Calculations on Zn₃BeTe₄ [P4̄3m] with r2SCAN, of the electrons alone, at long wavelengths yield a n_max − n_min of 0.000 and a refractive index n of 2.754.